| compound | space group | system | theory | result |
|---|---|---|---|---|
| Nb2C | - | (100) film, about 11 Å thick, with Zr for the outermost Nb | PBEsol | average nearest-neighbor distance 2.156 Å; vertical distance between the top and bottom atoms 9.793 Å; dNN between a substituted site and the rest of the film 2.158 Å |
| monoclinic MoWS4 | Cm | sheet, layer number N = 1 | PBE+D3(BJ) | average nearest-neighbor distance 2.405 Å; vertical distance between the top and bottom atoms 3.143 Å; length of lattice vector a 3.156 Å; b 5.468 Å |
| monoclinic Ti3MoSi2C6 | C2 | (100) slab, slab thickness = 14.5 Å | r2SCAN | average nearest-neighbor distance 1.910 Å; extent of the slab's atomic coordinates along the surface normal 13.02 Å; minimum interatomic distance 1.812 Å |
| t-zirconium dioxide | - | (100) slab, slab thickness = 5.4 Å | PBEsol | average nearest-neighbor distance 2.065 Å; extent of the slab's atomic coordinates along the surface normal 3.807 Å; minimum interatomic distance 2.041 Å |
| orthorhombic HfWCo | Fmmm | (110) slab, slab thickness = 6.4 Å | PBEsol | average nearest-neighbor distance 2.511 Å; extent of the slab's atomic coordinates along the surface normal 4.915 Å; minimum interatomic distance 2.450 Å |
| monoclinic Ir2SbAsS2 | P21 | (001) slab, slab thickness = 11.8 Å | PBEsol | average nearest-neighbor distance 2.367 Å; extent of the slab's atomic coordinates along the surface normal 10.59 Å; minimum interatomic distance 2.233 Å |
| orthorhombic Ti4CN | Cmmm | (100) slab, slab thickness = 10.6 Å | PBE | average nearest-neighbor distance 2.075 Å; extent of the slab's atomic coordinates along the surface normal 9.595 Å; minimum interatomic distance 2.025 Å |
| Ni2Cu3 | Immm | (001) surface, 12.4 Å film | PBEsol | average nearest-neighbor distance 2.457 Å; extent of the slab's atomic coordinates along the surface normal 11.08 Å; minimum interatomic distance 2.433 Å |
| rhombohedral HfTaC2 | R-3m | (11-20) slab, slab thickness = 4.8 Å | PBE | average nearest-neighbor distance 2.192 Å; extent of the slab's atomic coordinates along the surface normal 3.209 Å; minimum interatomic distance 2.157 Å |
| NaAlSi | - | (100) film, roughly 8 Å in thickness, outermost Al sites occupied by Tl | LDA | average nearest-neighbor distance 2.699 Å; vertical distance between the top and bottom atoms 6.750 Å; dNN between a substituted site and the rest of the film 2.636 Å |
| rhombohedral dibarium nitride | R-3m | (11-20) slab, slab thickness = 7.9 Å | r2SCAN | average nearest-neighbor distance 2.511 Å; extent of the slab's atomic coordinates along the surface normal 6.439 Å; minimum interatomic distance 2.500 Å |
| MoGeSi | I4mm | (100) surface, 4.9 Å film | PBE | average nearest-neighbor distance 2.502 Å; extent of the slab's atomic coordinates along the surface normal 3.652 Å; minimum interatomic distance 2.362 Å |
| aluminum nitride | - | (110) film, roughly 11 Å in thickness, outermost Al sites occupied by Sc | PBEsol | average nearest-neighbor distance 1.904 Å; vertical distance between the top and bottom atoms 9.658 Å; dNN between a substituted site and the rest of the film 1.980 Å |
| trigonal In5GaN6 | P31m | (10-10) slab, slab thickness = 10.4 Å | r2SCAN | average nearest-neighbor distance 2.046 Å; extent of the slab's atomic coordinates along the surface normal 8.961 Å; minimum interatomic distance 1.928 Å |
| monoclinic Fe2Co5 | C2/m | (100) slab, slab thickness = 12.2 Å | PBEsol | average nearest-neighbor distance 2.395 Å; extent of the slab's atomic coordinates along the surface normal 11.37 Å; minimum interatomic distance 2.329 Å |
| rhombohedral Tl2ClBr | R-3m | (11-20) slab, slab thickness = 4.5 Å | PBEsol | average nearest-neighbor distance 2.936 Å; extent of the slab's atomic coordinates along the surface normal 2.309 Å; minimum interatomic distance 2.901 Å |